Simulation summary

[r2SCAN+rVV10] bare TiSi2 (C54) (001), MoO2Cl2 adsorbed on a full inhibitor layer of butanethiol (bound by BuSH → C4H9S* + H*; 5.1 per nm²), less one molecule per cell,, supercell area of 1.57 nm² (remark: the slab has a lower form): shortest distance from the molecule's Mo to an inhibitor's S = 2.57 Å, shortest distance from the molecule's O to the surface's Ti = 2.04 Å, shortest distance from the molecule's O to the surface's Si = 1.64 Å, height of the precursor's Mo above the undisturbed layer's top heavy atom = -3.7 Å, net Bader charge of the adsorbed molecule = -1.44 e
[HSE06 on r2SCAN geometries] amorphous In-Ga-Zn-O (In:Ga:Zn = 2:1:1), Ga atom (bonded to 5 O; 2.60 Å from the defect) at interstitial H (charge -1; as a hydroxyl; nearest metals Ga at 2.4 Å, Zn at 2.6 Å, Ga at 2.6 Å, Ga at 2.6 Å and In at 2.9 Å) (remark: such values missed their lab check; a learned potential made the glass; the structure isn't a minimum in HSE06; metals trap two of the electrons, and in HSE06 such forms are almost never as stable as charge +1; includes a lasting rearrangement of the glass): quadrupole coupling C_Q of ⁷¹Ga = -5.3 MHz
[HSE06] InAl7N8 (Cm), Ti on Al's site, an ordered alloy, on the 4b site with 4 N neighbours at a mean 1.90 Å (remark: this method missed its lab check on levels): emission width at 300 K (hole capture at charge 0) = 0.64 eV
[r2SCAN+rVV10] initially bare GaN(10-10) surface at HF coverage of 6.1 nm⁻², cell area 0.99 nm²: highest occupied level of the slab's upper half (relative to vacuum) = -8.17 eV, lowest unoccupied level of the slab's upper half (relative to vacuum) = -4.51 eV
[PBEsol on HSE06 geometries] wurtzite aluminium nitride, Ge replacing N, q = 0, S = 1/2, approximately C1 symmetry: net spin on all the Al atoms = 0.26 electrons, net spin on all the Ge atoms = 0.42 electrons, net spin on all the N atoms = 0.32 electrons
[HSE06-D3//r2SCAN+rVV10] SiH2(NHtBu)2 adsorbed on a free monolayer of MoS2, intact molecule, surface coverage 0.72 nm^-2 (remark: not checked against measurements): adsorption energy (negative if bound) = -0.93 eV
[LDA on r2SCAN+rVV10 geometries] Pmn21-HfO2 (polar orthorhombic) as a freestanding (011) slab 5 cation layers thick, Miller indices based on a 3.4 × 5.1 × 3.8 Å unit cell, F⁻ adsorption on the positive face and F-for-O substitution on the negative face, 1 of each per 43 Å² surface cell (remark: not checked against measurements): energy of the crystal that it was cut from relative to the bulk monoclinic (P21/c) phase = 101.0 meV per cation
[rev-vdW-DF2//r2SCAN+rVV10] SiMe3(NMe2) adsorbed on fluorinated bixbyite In2O3(111), with 3.4 bridging F per nm², intact molecule, surface coverage 0.56 nm^-2 (remark: not checked against measurements): adsorption energy (negative if bound) = -1.08 eV
[RPBE//rev-vdW-DF2] cyclo[CCCHCHCHCH]_ad → CCHCHCHCHC_ad on the (0001) surface of Ru: activation barrier from the adsorbed reactant = 0.83 eV
[r2SCAN on r2SCAN+rVV10 geometries] bare W(110), surface W atom (bonded to H and 10 W, and to Si of the adsorbate; 0.1 Å above the adsorbate-free surface's top heavy atom; one of 2 alike) beside the adsorbed product of the step SiH2Cl2 → SiH2Cl* + Cl*, coverage 0.88 per nm² (remark: the product may have lower forms): Bader charge of W (ground state) = 0.14 e, Bader charge of W (with the core hole, counting its charge) = -0.50 e
[LAK on r2SCAN geometries] amorphous In-Ga-Zn-O (In:Ga:Zn = 10:1:1), O atom (bonded to 3 In; 3.38 Å from the defect) at an O vacancy (charge +2; the missing O was bonded to 4 In; nearest metals In at 2.1 Å, In at 2.4 Å, In at 2.6 Å, In at 2.6 Å and Zn at 3.4 Å) (remark: such values missed their lab check; a learned potential made the glass): quadrupole coupling C_Q of ¹⁷O = 4.60 MHz
[rev-vdW-DF2] bare Mo(110), ordered monolayer of the amine C10H6F17N (R-NH2 → RNH2*, R = 1H,1H,2H,2H-perfluorodecyl), 3.58 molecules per nm², 1 per cell (remark: this kind of calculation missed its lab check; such tilts were far too large): tilt of the tails from the surface normal = 29 degrees
[r2SCAN-D4//PBE0-D3(BJ)] the gas-phase reaction LaCp2(NHMe) → LaCp2 + NHMe (remark: not checked against measurements): bond dissociation enthalpy at 298 K = 338.2 kJ/mol
[PBEsol] anatase polymorph of TiO2 with 2 O-site vacancies and substitution of 2 Ti by Pb per 8 formula units, most stable configuration found, cell and ions fully relaxed, P-1 symmetry, ideal anatase axes (a ≤ b) (remark: the same calculation in PBEsol on the r2SCAN+rVV10 structure missed its lab check; the anatase cell is probably only metastable): optical permittivity along a = 5.31, optical permittivity along b = 4.92, optical permittivity along c = 5.53
[r2SCAN on r2SCAN+rVV10 geometries] bare Si(100) in the p(2×2) buckled-dimer reconstruction, surface Si atom (bonded to 3 Si, and to N of the adsorbate; 0.4 Å below the adsorbate-free surface's top heavy atom) beside reacted SiH3(NiPr2) (split into C6H16NSi (on Si) and H (on Si)), θ = 0.85 nm⁻² (remark: other products may be lower): Bader charge of Si (ground state) = 0.20 e, Bader charge of Si (with the core hole, counting its charge) = -0.63 e
[LDA] planar-constrained hexagonal h-AlN with 16.7% of the cations replaced by In, -3% biaxial strain relative to the wurtzite phase's (0001) plane, one Al40In8N48 SQS cell (remark: not checked against measurements): lattice constant a = 3.059 Å, lattice constant c = 5.420 Å